With r2SCAN+rVV10, we obtain for rhombohedral CdZnSn2O6 in R3 (R3 order with 100% unlike pairs) a volume of 11.8 Å³ per atom.